Computed values

r2SCAN+rVV10 gives Ca2Ge2ICl5 (space group No. 164) a ρ of 3.05 g/cm^3, a decomposition energy ΔEd (compound minus competing phases) of 46 meV atom⁻¹ and an E_coh per atom of 3.89 eV atom⁻¹.
HSE06 hybrid DFT gives Lu4B2O9 (space group P21/m) a formation energy of -3.32 eV atom⁻¹.
r2SCAN meta-GGA gives Lu2Fe3Si (space group No. 166) an atomic volume of 15.5 Å³/atom.
optB86b-vdW predicts that W2SeSI2 (space group No. 44) has a theoretical energy gap of 1.10 eV.